First-principles data

Q: What does r2SCAN+rVV10 for the defects, against the other code's G0W0 band edges give for SrSnI4 (C2/m) (remark: relaxed again to an a axis 7% shorter than its try's)?
A: The depth of the n-type pinning level below the G₀W₀ quasiparticle CBM is 1.05 eV.